{"formula": "FeO(OH)", "sg": "Fdd2, #43", "xc": "r2SCAN+U", "magnetic moment [μB per atom]": 0.00}
{"formula": "K2CoH5", "sg": "Fmm2", "xc": "r2SCAN", "magnetic moment [μB per atom]": 0.00}
{"formula": "K7Cu2F11", "sg": "Amm2, #38", "xc": "r2SCAN", "magnetic moment [μB per atom]": 0.00}
{"formula": "SmPd6In", "sg": "P4/mmm, #123", "xc": "r2SCAN", "remark": "4f moments left out", "magnetic moment [μB per atom]": 0.00}
{"formula": "half-Heusler TmPtBi", "xc": "r2SCAN", "remark": "4f moments left out", "magnetic moment [μB per atom]": 0.00}
{"formula": "Pd5Sn3", "sg": "C2/c, #15", "xc": "PBE", "magnetic moment [μB per atom]": 0.00}
{"formula": "Mn2FeF7", "sg": "C2/m, #12", "xc": "r2SCAN+U", "magnetic moment [μB per atom]": 0.50}
{"formula": "Na2InNbO2", "sg": "P-6m2, #187", "xc": "r2SCAN", "magnetic moment [μB per atom]": 0.00}